Calculated properties

orthorhombic BiCsNa2 [Pmmn]; PET-MAD-S 1.6 (machine-learned potential); shear modulus (Hill average) 6.53 GPa; Young's modulus (Hill average) 16.18 GPa; Poisson's ratio (Hill average) 0.240; longitudinal speed of sound in a polycrystal 2.187 km/s; transverse speed of sound in a polycrystal 1.280 km/s; elastic Debye temperature 123.1 K